First-principles data

hydrogenated amorphous silicon carbonitride (SiCN:H) with 21% H (modelled as Si46N32C26H28), reaction Si-N + H2 → Si-H + H-N of one molecule with one Si-N bond, at one 1.79 Å bond picked as typical, with the attacked Si bonded to 4 N, and the leaving N to 3 Si at angles of 115° and 124° to the bond, before the molecule comes
functional: r2SCAN+rVV10
remark: the glass is a bond-switching model
attacked-Si Bader charge: 3.02 e
q_Bader(leaving N): -2.30 e

amorphous SiO2 structure of typical density obtained via bond-switching moves, reaction Si-O + HCl → Si-Cl + H-O of one molecule with one Si-O bond, pristine network before the molecule arrives, at one representative 1.62 Å bond from the attacked Si in its SiO4 unit to the leaving O, which bridges 2 Si at 127°
functional: r2SCAN+rVV10
remark: the glass is a bond-switching model
attacked-Si Bader charge: 3.26 e
q_Bader(leaving O): -1.64 e

amorphous-phase Na2Si2O5, reaction Si-O + HF → Si-F + H-O of one molecule with one Si-O bond, at one 1.57 Å bond picked for a low transition state, with the attacked Si bonded to 4 O, and the leaving O to 1 Si and 3 Na at angles of 99°, 101° and 116° to the bond, in the product
functional: r2SCAN+rVV10
remark: a learned potential made the glass; other bonds change too; the molecule falls apart with no barrier; the attacked bond doesn't fully break
attacked-Si Bader charge: 3.28 e
q_Bader(leaving O): -1.52 e
Bader charge on the F atom of the molecule: -0.89 e
Bader charge on the transferred H atom: 0.66 e

amorphous-phase HfSiO4, reaction Si-O + HCl → Si-Cl + H-O of one molecule with one Si-O bond, saddle point for a typical Si–O bond (1.65 Å), Si coordinated by 4 O, leaving O coordinated by 1 Si and 2 Hf, angles to the bond 125° and 137°
functional: r2SCAN+rVV10
remark: a learned potential made the glass; the highest of 2 saddles; leaves out any barrier to the bond's final parting
attacked-Si Bader charge: 3.19 e
q_Bader(leaving O): -1.43 e
Bader charge on the Cl atom of the molecule: -0.74 e
Bader charge on the transferred H atom: 0.65 e

amorphous Si4O5N2, reaction Si-N + HBr → Si-Br + H-N of one molecule with one Si-N bond, at one 1.73 Å bond picked as typical, with the attacked Si bonded to 2 O and 2 N, and the leaving N to 3 Si at angles of 107° and 129° to the bond, at the transition state
functional: r2SCAN+rVV10
remark: a learned potential made the glass; the highest of 2 saddles; the attacked bond doesn't fully break
attacked-Si Bader charge: 3.17 e
q_Bader(leaving N): -2.14 e
Bader charge on the Br atom of the molecule: -0.57 e
Bader charge on the transferred H atom: 0.41 e

amorphous-phase Al2SiO5, reaction Si-O + H2 → Si-H + H-O of one molecule with one Si-O bond, at one 1.57 Å bond picked for a low transition state, with the attacked Si bonded to 4 O, and the leaving O to 1 Si and 1 Al at an angle of 121° to the bond, before the molecule comes
functional: r2SCAN+rVV10
remark: a learned potential made the glass
attacked-Si Bader charge: 3.24 e
q_Bader(leaving O): -1.62 e

amorphous SiOCN with 11 at.% H (Si40O40N18C10H14 model), reaction Si-C + HBr → Si-Br + H-C of one molecule with one Si-C bond, at one 1.88 Å bond picked as typical, with the attacked Si bonded to 2 O, 1 N and 1 C, and the leaving C to 2 H and 2 Si at angles of 106°, 106° and 129° to the bond, in the product
functional: r2SCAN+rVV10
remark: the glass is a bond-switching model
attacked-Si Bader charge: 3.04 e
q_Bader(leaving C): -0.74 e
Bader charge on the Br atom of the molecule: -0.66 e
Bader charge on the transferred H atom: -0.09 e

amorphous SiO2 containing one OH for every six silicon atoms (simulated as Si36O75H6), reaction Si-OH + CH3OH → Si-OCH3 + H2O of one molecule with one Si-OH bond, at one 1.61 Å bond picked as typical, with the attacked Si bonded to 4 O, and the leaving O to 1 H and 1 Si at an angle of 123° to the bond, at the transition state
functional: r2SCAN+rVV10
remark: the glass is a bond-switching model
attacked-Si Bader charge: 3.27 e
q_Bader(leaving O): -1.36 e
Bader charge on the O atom of the molecule: -1.34 e
Bader charge on the transferred H atom: 0.66 e

amorphous Si-O-C network in which 9% of the atoms are C and none are H (model stoichiometry Si42C10O64), reaction Si-C + HBr → Si-Br + H-C of one molecule with one Si-C bond, at one 1.89 Å bond picked as typical, with the attacked Si bonded to 2 O and 2 C, and the leaving C to 4 Si at angles of 82°, 112° and 120° to the bond, with the molecule beside it, before it reacts
functional: r2SCAN+rVV10
remark: the glass is a bond-switching model
attacked-Si Bader charge: 3.03 e
q_Bader(leaving C): -2.74 e
Bader charge on the Br atom of the molecule: -0.15 e
Bader charge on the transferred H atom: 0.16 e

amorphous organosilicate dielectric (SiCOH) containing one -CH3 group per silicon atom (simulated as Si22C22O33H66), reaction Si-CH3 + H2S → Si-SH + CH4 of one molecule with one Si-CH3 bond, at one 1.84 Å bond picked as typical, with the attacked Si bonded to O at 1.62, O at 1.63, O at 1.63 and C at 1.84 Å, and the leaving C to 3 H and 1 Si at angles of 111°, 111° and 111° to the bond, at the transition state
functional: r2SCAN+rVV10
remark: the glass is a bond-switching model
attacked-Si Bader charge: 3.14 e
q_Bader(leaving C): -0.53 e
Bader charge on the S atom of the molecule: -0.46 e
Bader charge on the transferred H atom: 0.11 e

amorphous Zn2SiO4, reaction Si-O + HCl → Si-Cl + H-O of one molecule with one Si-O bond, at one 1.65 Å bond picked for a low transition state, with the attacked Si bonded to 4 O, and the leaving O to 1 Si and 3 Zn at angles of 89°, 121° and 123° to the bond, in the product
functional: r2SCAN+rVV10
remark: a learned potential made the glass; other bonds change too; the molecule splits at another bond first; the attacked bond doesn't fully break
attacked-Si Bader charge: 3.17 e
q_Bader(leaving O): -1.36 e
Bader charge on the Cl atom of the molecule: -0.73 e
Bader charge on the transferred H atom: 0.63 e

silicon (amorphous, hydrogenated, 10 at.% H, cell formula H12Si108), reaction Si-H + HBr → Si-Br + H2 of one molecule with one Si-H bond, at one 1.5 Å bond picked as typical, with the attacked Si bonded to H at 1.50, Si at 2.38, Si at 2.39 and Si at 2.41 Å, and the leaving H to 1 Si, in the product
functional: r2SCAN+rVV10
remark: a learned potential made the glass
attacked-Si Bader charge: 0.31 e
Bader charge on the Br atom of the molecule: -0.66 e